First-principles data

PBEsol run on ZrHfSiO₆ in P2, ε = +4.5% along [010], all other strain components zero finished: average distance from each atom to its closest neighbor = 1.785 Å, shortest Si–neighbor distance in the first coordination shell = 1.648 Å, largest Si–ligand distance in the first coordination shell = 1.649 Å
PBEsol run on intermetallic PbIn in R3̄m, lattice fixed to that of HgIn finished: average distance from each atom to its closest neighbor = 3.021 Å, average distance from the Pb site to its 6 nearest neighbors = 3.021 Å
PBE run on Y₂Hf₂O₇ pyrochlore, ε = +1% along [110], all other strain components zero finished: average distance from each atom to its closest neighbor = 2.131 Å, shortest Y–neighbor distance in the first coordination shell = 2.276 Å, largest Y–ligand distance in the first coordination shell = 2.541 Å
PBEsol run on Ga₅P₂As₂Sb in I4̄m2, +3.6% (001) biaxial strain, out-of-plane dimension fixed finished: average distance from each atom to its closest neighbor = 2.494 Å, shortest As–neighbor distance in the first coordination shell = 2.511 Å, largest As–ligand distance in the first coordination shell = 2.511 Å